Ta_6 cluster on the clean TaC(100) surface (putative global minimum, unreacted with the surface) was studied in RPBE (remark: the same calculation in r2SCAN+rVV10 missed its lab check; the intact adatom is only metastable; a larger cell may hold a lower, longer shape), where its binding energy per atom against isolated adatoms (positive if bound) equals 1.80 eV and its energy to detach one atom as an isolated adatom equals 2.56 eV.

the Nb_3 cluster on α-cristobalite SiO2(101) (2.4 OSiMe3/nm², 2.4 OH/nm²) (putative global minimum, unreacted with the surface) was studied in rev-vdW-DF2 (remark: the same calculation in r2SCAN+rVV10 missed its lab check; an atom lies within the surface; may include a change of the surface itself; rests on an intact structure that is metastable against reacting with the surface), where its binding energy per atom against isolated adatoms (positive if bound) equals 2.74 eV and its energy to detach one atom as an isolated adatom equals 3.89 eV.